Simulation summary

Li8Ni4GeSi3 (space group P-43m) | a learned potential, on a structure that the potential relaxed and DFT didn't | mean atomic volume of the structure optimised with a machine-learned potential and not with DFT: 11.62 Å3/atom | MLIP formation energy (MLIP-relaxed structure, no DFT relaxation): -0.344 eV/atom | energy relative to competing phases from a machine-learning potential, on a geometry optimized with the potential but not with DFT: 65 meV atom⁻¹